Compound	Symmetry	System	Functional	Remark	¹¹⁵In nuclear quadrupole coupling constant [MHz]	net spin within the atom's Voronoi cell [electrons]
bixbyite In2O3	Ia-3	Be on In's site, charge +1, spin 1, on the In site with 6 O at a mean 2.19 Å, about C1 symmetry, nucleus: In with 6 O at 2.12 to 2.27 Å, 2.23 Å from the atom with the most spin	r²SCAN on HSE06 geometries	a lower, rearranged state exists	115	-0.006